DFT results

| formula | system | functional | remark | C 1s XPS binding energy referred to the vacuum level of the surface before adsorption and calibrated to a single measured peak [eV] |
|---|---|---|---|---|
| HfO2(-111) (monoclinic, hydroxylated, 2.3 terminal OH nm⁻² + 2.3 bridging OH nm⁻²) | C atom (bonded to 2 F and C) of intact adsorbed hexafluorobutadiene, θ = 0.76 nm⁻² | HSE06 ΔSCF on r2SCAN+rVV10 geometries | its lab check passed, but had no case like this; a bond of the surface opens | 294.64 |